We ran PBE0-D3(BJ)//ωB97X-D3(BJ) on the gas-phase dissociation AsH(NEt2)2 → AsH(NEt2) + NEt2 (remark: not checked against measurements) and found that its ΔE_diss(0 K) is 2.09 eV.
We ran GGA-PBEsol on Mg-alloyed rock-salt BaO containing 1 Mg in place of Ba per 16 formula units (stress-free, space group R3m, pseudocubic axes a ≤ b ≤ c, single domain at 0 K and fixed strain) (remark: not checked against measurements; the cell is polar, so this may be a frozen ferroelectric's response) and found that its effective k value along c over ±1 MV/cm is 49.8, its field-induced polarization at 1 MV/cm along c (stiffer field polarity) is 4.10 μC cm⁻², its U_stored (1 MV/cm, E ∥ c, stiffer polarity) is 2.00 J/cm³, its P_ind (1 MV/cm, c axis, softer polarity) is 4.55 μC cm⁻² and its ESD at 1 MV/cm (along c, softer polarity) is 2.28 J/cm³.
We ran harmonic transition-state theory on rev-vdW-DF2 on the reaction Al(CH3)* → Al* + CH3* on Al-terminated γ-TiAl(110) precovered with 15.3 Al per nm² (1.37 nm² cell) (remark: this method missed its lab check on clean surfaces' barriers) and found that its 200 °C forward rate constant, log10(k/s⁻¹) is 5.3, its 300 °C forward rate constant, log10(k/s⁻¹) is 6.6, its 400 °C forward rate constant, log10(k/s⁻¹) is 7.5 and its log10 of the reverse reaction rate per site in s⁻¹ at unit coverages and 300 °C is 6.3.
When the 15 O atoms (those within 4 Å of the defect) at an O vacancy holding two H (charge 0; as two H on metals; the missing O was bonded to 2 In and 2 Ga; nearest metals Ga at 1.8 Å, In at 2.3 Å, Ga at 2.5 Å, In at 2.6 Å and Ga at 3.5 Å) in amorphous In-Ga-O with In:Ga = 3:1 is calculated with r²SCAN (remark: not checked against measurements; a learned potential made the glass), the mean initial-state ΔEB(O 1s) relative to the same atoms with no defect is 0.01 eV.